Calculated properties

TiNi2Pt in No. 123 (under biaxial strain of +3% in the (001) plane, other dimensions fixed) was studied in DFT (r2SCAN), where its average nearest-neighbor distance equals 2.658 Å, its shortest Ti–neighbor distance in the first coordination shell equals 2.658 Å and its d_max from Ti to its first coordination shell equals 2.702 Å.

Within DFT (r2SCAN), WCo3Si5 in I-4m2 is found to have a lattice parameter a of 3.805 Å, a c-axis lattice parameter of 16.33 Å, a theoretical density of 7.036 g cm⁻³, an average nearest-neighbor distance of 2.326 Å, a shortest W–neighbor distance in the first coordination shell of 2.342 Å and a d_max from W to its first coordination shell of 2.342 Å.

Within hybrid DFT (HSE06), K2NiF4-type Ca2SiO4 (under 16 GPa) is found to have a calculated band gap Eg of 6.11 eV.

MnF6 in No. 148 was studied in GAM, where its net magnetic moment μ equals 0.14 μB per atom.

Within DFT (r2SCAN), AuTaF6 in No. 148 is found to have a heat of formation of -2.68 eV/atom.

Within rev-vdW-DF2, Sb2Ga2SSe5 in No. 164 is found to have a mean density of states in a window of roughly ±0.2 eV centred on EF of 0.179 states/eV per atom.

CoGeO3 in R32 (no spin) was studied in LDA+U (remark: doubtful: it includes the strain energy of another functional's geometry), where its ΔE vs. the FM-initialized calculation equals 1367 meV per Co atom.

Within HSE06+D3, SiHCl3 in P63 (at 2 GPa) is found to have a volume of 22.2 Å3/atom.

Within PET-OMat-S (machine-learned potential), HfSc2Zn3 in No. 123 is found to have a Voigt–Reuss–Hill shear modulus of 42.14 GPa, a Young's modulus E in the Hill approximation of 108.6 GPa, a C11 of 114.4 GPa, a C12 of 71.71 GPa, a C13 of 72.12 GPa and a C33 of 112.0 GPa.

LaLuCu2Ni2 in No. 164 was studied in DFT (r2SCAN), where its theoretical density equals 8.526 g cm⁻³, its average nearest-neighbor distance equals 2.595 Å, its lattice parameter a equals 4.136 Å, its c-axis lattice parameter equals 7.341 Å and its average Lu-site bond length (12 nearest neighbors) equals 2.869 Å.

Hf2ZrNi4Si4 in No. 71 (-1% strain applied along the [001] axis) was studied in MACE-MPA-0 (machine-learned potential), where its strain energy equals 1.440 meV per atom and its σ (uniaxial, tension positive) equals -3.268 GPa.

Within rVV10, C12H24N2S2 in No. 2 (under 3 GPa) (remark: doubtful) is found to have a harmonic average of the effective mass of holes over crystal directions of 5.325 m_0.